Computed values

rock-salt YAs (Fm-3m), -4.5% biaxial strain in the (001) plane, other dimensions held; r2SCAN (remark: doubtful); Drude plasma energy (in the basal plane): 2.387 eV